ScInN2 (space group Pmma) | MACE-MPA-0 (machine-learned potential) | K_0: 166 GPa
intermetallic Hf2Zr2Al3 (space group P6/mmm), Ta(Zr), 1 out of 12 | DFT-r2SCAN | density of states N(E) averaged over approximately E_F ± 0.4 eV: 0.516 states/eV per atom
HgSnAs2 (space group I-42d), In substituting for Sn, 1 in 8 | DFT-r2SCAN | unit-cell parameter a: 6.117 Å | cell parameter along the c axis: 12.17 Å | average distance from the impurity site to the 4 nearest atoms: 2.638 Å | change in cell volume per atom: -0.233 %
manganese gallium boride (MnGaB) (space group Cmmm), (110) surface plane, film thickness 11.1 Å | HSEsol | calculated electronic band gap: 0.00 eV